| Formula | Case | Functional | Result |
|---|---|---|---|
| isolated neutral Y–Ir atom pair | lowest electronic state identified | scalar-relativistic r²SCAN | HOMO level at 0.8 Å separation -2.90 eV; HOMO level at 0.9 Å separation -3.21 eV; HOMO level at 1 Å separation -3.30 eV; HOMO level at 1.1 Å separation -3.29 eV; HOMO level at 1.2 Å separation -3.27 eV; HOMO level at 1.3 Å separation -3.28 eV |
| isolated neutral Li–V atom pair | lowest electronic state identified | scalar-relativistic r²SCAN | HOMO level at 0.3 Å separation -2.45 eV; HOMO level at 0.35 Å separation -4.65 eV; HOMO level at 0.4 Å separation -4.72 eV; HOMO level at 0.45 Å separation -4.87 eV; HOMO level at 0.5 Å separation -5.07 eV; HOMO level at 0.6 Å separation -5.27 eV |
| isolated neutral As–Au atom pair | lowest electronic state identified | scalar-relativistic r²SCAN | HOMO level at 0.35 Å separation -3.49 eV; HOMO level at 0.4 Å separation -4.93 eV; HOMO level at 0.45 Å separation -5.62 eV; HOMO level at 0.5 Å separation -5.48 eV; HOMO level at 0.6 Å separation -5.49 eV; HOMO level at 0.7 Å separation -5.75 eV |
| isolated neutral Si–K atom pair | lowest electronic state identified | scalar-relativistic r²SCAN | HOMO level at 0.45 Å separation -6.69 eV; HOMO level at 0.5 Å separation -6.18 eV; HOMO level at 0.6 Å separation -4.21 eV; HOMO level at 0.7 Å separation -2.90 eV; HOMO level at 0.8 Å separation -3.16 eV; HOMO level at 0.9 Å separation -3.35 eV |
| isolated neutral Ga–Y atom pair | lowest electronic state identified | scalar-relativistic r²SCAN | HOMO level at 2.2 Å separation -3.40 eV; HOMO level at 2.4 Å separation -3.91 eV |
| isolated neutral Ge–Ag atom pair | lowest electronic state identified | scalar-relativistic r²SCAN | HOMO level at 2.2 Å separation -4.44 eV |
| isolated neutral He–Ag atom pair | lowest electronic state identified | scalar-relativistic r²SCAN | HOMO level at 1.3 Å separation -3.99 eV; HOMO level at 1.4 Å separation -4.05 eV; HOMO level at 1.5 Å separation -4.12 eV; HOMO level at 1.6 Å separation -4.19 eV; HOMO level at 1.8 Å separation -4.35 eV; HOMO level at 2 Å separation -4.50 eV |
| isolated neutral Se–Sn atom pair | lowest electronic state identified | scalar-relativistic r²SCAN | HOMO level at 0.3 Å separation -2.68 eV; HOMO level at 0.35 Å separation -3.51 eV; HOMO level at 0.4 Å separation -2.12 eV; HOMO level at 0.45 Å separation -2.24 eV; HOMO level at 0.5 Å separation -3.60 eV; HOMO level at 0.6 Å separation -2.91 eV |
| isolated neutral S–K atom pair | lowest electronic state identified | scalar-relativistic r²SCAN | HOMO level at 1 Å separation -2.51 eV; HOMO level at 1.1 Å separation -2.51 eV; HOMO level at 1.2 Å separation -2.53 eV; HOMO level at 1.3 Å separation -2.56 eV; HOMO level at 1.4 Å separation -2.65 eV; HOMO level at 1.5 Å separation -2.49 eV |
| isolated neutral S–Ar atom pair | lowest electronic state identified | scalar-relativistic r²SCAN | HOMO level at 0.15 Å separation -3.77 eV; HOMO level at 0.2 Å separation -3.26 eV; HOMO level at 0.25 Å separation -3.08 eV; HOMO level at 0.3 Å separation -2.92 eV; HOMO level at 0.35 Å separation -8.13 eV; HOMO level at 0.4 Å separation -8.04 eV |
| isolated neutral Y–Pt atom pair | lowest electronic state identified | scalar-relativistic r²SCAN | HOMO level at 1.4 Å separation -3.05 eV; HOMO level at 1.5 Å separation -3.11 eV; HOMO level at 1.6 Å separation -3.17 eV; HOMO level at 1.8 Å separation -3.31 eV; HOMO level at 2 Å separation -3.50 eV |
| an isolated pair of neutral Na and Ba atoms | lowest electronic state found | scalar-relativistic r²SCAN | HOMO level at 1.8 Å separation -2.78 eV; HOMO level at 2 Å separation -2.85 eV; HOMO level at 2.2 Å separation -2.85 eV; HOMO level at 2.4 Å separation -2.75 eV; HOMO level at 2.6 Å separation -2.60 eV; HOMO level at 2.8 Å separation -2.44 eV |
| an isolated pair of neutral Zn and W atoms | lowest electronic state found | scalar-relativistic r²SCAN | HOMO level at 2.4 Å separation -4.37 eV |
| an isolated pair of neutral He and Xe atoms | lowest electronic state found | scalar-relativistic r²SCAN | HOMO level at 0.35 Å separation -2.26 eV; HOMO level at 0.4 Å separation -2.11 eV; HOMO level at 0.45 Å separation -2.21 eV; HOMO level at 0.5 Å separation -2.19 eV; HOMO level at 0.6 Å separation -2.86 eV; HOMO level at 0.7 Å separation -3.30 eV |
| isolated neutral O–Ar atom pair | lowest electronic state identified | scalar-relativistic r²SCAN | HOMO level at 0.8 Å separation -4.71 eV; HOMO level at 0.9 Å separation -5.04 eV; HOMO level at 1 Å separation -5.48 eV; HOMO level at 1.1 Å separation -5.88 eV; HOMO level at 1.2 Å separation -6.17 eV; HOMO level at 1.3 Å separation -6.36 eV |
| isolated neutral Ge–Tl atom pair | lowest electronic state identified | scalar-relativistic r²SCAN | HOMO level at 1.4 Å separation -5.26 eV; HOMO level at 1.5 Å separation -5.12 eV; HOMO level at 1.6 Å separation -4.98 eV; HOMO level at 1.8 Å separation -4.73 eV; HOMO level at 2 Å separation -4.37 eV; HOMO level at 2.2 Å separation -4.61 eV |
| isolated neutral Y–Ag atom pair | lowest electronic state identified | scalar-relativistic r²SCAN | HOMO level at 0.3 Å separation -4.26 eV; HOMO level at 0.35 Å separation -3.74 eV; HOMO level at 0.4 Å separation -3.04 eV; HOMO level at 0.45 Å separation -3.88 eV; HOMO level at 0.5 Å separation -3.95 eV; HOMO level at 0.6 Å separation -3.32 eV |
| an isolated pair of neutral Ar and Cd atoms | lowest electronic state found | scalar-relativistic r²SCAN | HOMO level at 2.2 Å separation -4.72 eV; HOMO level at 2.4 Å separation -4.99 eV; HOMO level at 2.6 Å separation -5.22 eV; HOMO level at 2.8 Å separation -5.40 eV; HOMO level at 3 Å separation -5.54 eV; HOMO level at 3.25 Å separation -5.66 eV |
| isolated neutral K–Pd atom pair | lowest electronic state identified | scalar-relativistic r²SCAN | HOMO level at 2 Å separation -3.19 eV; HOMO level at 2.2 Å separation -3.22 eV |
| isolated neutral Ar–Kr atom pair | lowest electronic state identified | scalar-relativistic r²SCAN | HOMO level at 0.5 Å separation -3.91 eV; HOMO level at 0.6 Å separation -3.84 eV; HOMO level at 0.7 Å separation -4.39 eV; HOMO level at 0.8 Å separation -3.67 eV; HOMO level at 0.9 Å separation -2.30 eV; HOMO level at 1 Å separation -2.60 eV |
| isolated neutral Ne–Cd atom pair | lowest electronic state identified | scalar-relativistic r²SCAN | HOMO level at 0.5 Å separation -5.52 eV; HOMO level at 0.6 Å separation -5.45 eV; HOMO level at 0.7 Å separation -4.22 eV; HOMO level at 0.8 Å separation -3.89 eV; HOMO level at 0.9 Å separation -3.56 eV; HOMO level at 1 Å separation -3.07 eV |
| isolated neutral C–Y atom pair | lowest electronic state identified | scalar-relativistic r²SCAN | HOMO level at 0.4 Å separation -3.17 eV; HOMO level at 0.45 Å separation -2.58 eV; HOMO level at 0.5 Å separation -2.09 eV; HOMO level at 0.6 Å separation -2.77 eV; HOMO level at 0.7 Å separation -2.71 eV; HOMO level at 0.8 Å separation -2.77 eV |
| an isolated pair of neutral Cl and Tl atoms | lowest electronic state found | scalar-relativistic r²SCAN | HOMO level at 0.7 Å separation -3.59 eV; HOMO level at 0.8 Å separation -3.50 eV; HOMO level at 0.9 Å separation -3.62 eV; HOMO level at 1 Å separation -3.79 eV; HOMO level at 1.1 Å separation -3.91 eV; HOMO level at 1.2 Å separation -4.01 eV |
| isolated neutral K–Pb atom pair | lowest electronic state identified | scalar-relativistic r²SCAN | HOMO level at 1.3 Å separation -3.15 eV; HOMO level at 1.4 Å separation -3.04 eV; HOMO level at 1.5 Å separation -2.95 eV; HOMO level at 1.6 Å separation -2.88 eV; HOMO level at 1.8 Å separation -2.77 eV; HOMO level at 2 Å separation -2.69 eV |